Simulation summary

crystal  symmetry  case  method  result
trigonal W2S3Se  P-3m1  substitutional As on the S site (As_S) (site 2 of 3), 16.7% As  PBE+D3(BJ)  lattice parameter a 3.178 angstrom; cell length c 24.80 angstrom; average distance from the impurity site to the 3 nearest atoms 2.631 angstrom; lattice volume change on a per-atom basis 0.377 %
orthorhombic CuGaS2  Pmn21  (100)-oriented surface, 3.8 Å film  PW91  VBM depth below vacuum 5.29 eV